RuSi2 (Cmce) | Boltzmann equation in r2SCAN | fraction of the phonon thermal conductivity carried by interband tunneling at 300 K (r2SCAN BTE) 2.00 % | κph anisotropy ratio (max/min, 300 K, r2SCAN-BTE) 1.14 | κ_lat along the lowest-conductivity axis (T = 300 K, BTE, r²SCAN) 18.79 W/(m·K) | mode-averaged phonon linewidth normalized by frequency at 300 K with the r2SCAN meta-GGA 0.4 % | directionally averaged lattice thermal conductivity κL at 300 K from the r2SCAN phonon BTE 19.93 W/(m·K)
half-Heusler TiPtSn (F-43m) | r2SCAN+rVV10 | magnetic moment per atom 0.0 μB per atom